First-principles data

When the reaction O-H* + Hf(OiPr)4 → O-Hf(OiPr)3* + iPrOH (Hf(OiPr)4 = tetraisopropoxohafnium) on methylated amorphous SiO2 (a model of SiOCH), with 2.8 Si-CH3 and 1.4 OH per nm² (1.45 nm² cell) is calculated with r2SCAN+rVV10 (remark: one patch of a glass that a learned potential made; the slab may have a lower form), the d_TS(H–O) of the bond formed in the reaction is 1.25 Å, the d_TS(Hf–O) of the bond formed in the reaction is 2.39 Å, the O–H separation at the saddle point for the bond that breaks is 1.17 Å, the Hf–O separation at the saddle point for the bond that breaks is 2.11 Å, the TS imaginary frequency (lower bound) is 579 cm^-1 and the zero-point vibrational energy (ZPVE) correction to the transition-state energy vs separated reactants is -0.02 eV.